DFT results

r2SCAN+rVV10 gives K replacing a host Li atom at the 180° domain wall lying in the (112̄0) plane of ferroelectric LiNbO₃ (R3c) (wall of Y type, charge 0, defect at (0.25, 0.25, 0.25) in the non-polar parent phase's rhombohedral cell, coverage of one defect per 82 Å² of wall) a distance from K to its nearest bonded neighbour at the lowest-energy domain-wall site of 2.32 Å, a Bader charge of K at its most stable site at the domain wall of 0.79 e, a minimum bond length at K in the domain where the defect is lowest in energy of 2.31 Å and a Bader charge on K in the energetically favoured domain of 0.79 e.